| Formula | Symmetry | Method | Bulk modulus [GPa] |
|---|---|---|---|
| LiCu3 | Pm-3m | PET-OMAD-S (machine-learned potential) | 105 |
| Li3As | Fm-3m | DFT (PBEsol) | 40 |